First-principles data

crystal & symmetry & system & method & pair binding energy for Ca_Hf^{2-} + Li_i^{+} → (Ca_Hf-Li_i)^{-} (energy released on pairing) [eV] \\
\hline
monoclinic HfO2 & P21/c & Ca on Hf's site next to interstitial Li & PBE0 & 0.78 \\